Calculated properties

With r²SCAN+U, we obtain for CaCo12O19 [P63/mmc] a formation energy of -1.32 eV per atom.
With r2SCAN, we obtain for Sr2SeO4F2 [No. 15] a formation energy of -2.65 eV per atom.
Calculations on Nb3O8 [No. 51] with r2SCAN yield a formation energy of -2.65 eV per atom.
Calculations on AgAs2Se2Br2 [C2/m] with r²SCAN+rVV10 yield a formation energy of -0.22 eV per atom.
Calculations on AgZnS2O8 [No. 12] with r2SCAN yield a formation energy of -1.28 eV per atom.
With r2SCAN, we obtain for TiTa2Fe8Al [P3m1] a formation energy of -0.14 eV per atom.
Calculations on TiNi3S4 [No. 215] with r2SCAN yield a formation energy of -0.73 eV per atom.
Calculations on CuIrY2 [No. 11] with r2SCAN yield a formation energy of -0.64 eV per atom.
Calculations on Ba3BiFe2O8 [P-3m1] with r²SCAN+U yield a formation energy of -2.19 eV per atom.
Calculations on KScSiS4 [P21] with r2SCAN yield a formation energy of -1.51 eV per atom.
With r2SCAN, we obtain for Sn2Ga3CuY3 [No. 189] a formation energy of -0.61 eV per atom.
With r2SCAN, we obtain for K2AgIn3F12 [R-3m] a formation energy of -2.66 eV per atom.
Calculations on Ga8Pd [No. 139] with r2SCAN yield a formation energy of 0.03 eV per atom.
With r2SCAN, we obtain for Au4MgSc2Sr [No. 166] a formation energy of -0.74 eV per atom.
Calculations on CoFe3B4 [No. 6] with r2SCAN yield a formation energy of -0.24 eV per atom.
Calculations on CuPtO2 [Pmmm] with r2SCAN yield a formation energy of -0.61 eV per atom.
With r2SCAN, we obtain for InAu12Cu3 [No. 123] a formation energy of -0.04 eV per atom.
Calculations on IrV11 [No. 71] with r2SCAN yield a formation energy of -0.21 eV per atom.
Calculations on Fe4Al3 [I4/mmm] with r2SCAN yield a formation energy of -0.20 eV per atom.
With r²SCAN+U, we obtain for SrCrO3 (strontium chromite) [No. 127] a formation energy of -2.63 eV per atom.
Calculations on FeWB4 [No. 187] with r2SCAN yield a formation energy of -0.18 eV per atom.
Calculations on CoCuTl2O4 [No. 70] with r²SCAN+U+rVV10 yield a formation energy of -0.75 eV per atom.
With r2SCAN, we obtain for AcMgPuO6 [P312] a formation energy of -2.94 eV per atom.
Calculations on Al4Au3PdSr2 [No. 115] with r2SCAN yield a formation energy of -0.72 eV per atom.